compound & symmetry & theory & mean distance from the Ir site to its 4 nearest neighbours [Å] \\
\hline
Ti2IrCu & P21/m & DFT (LDA) & 2.524 \\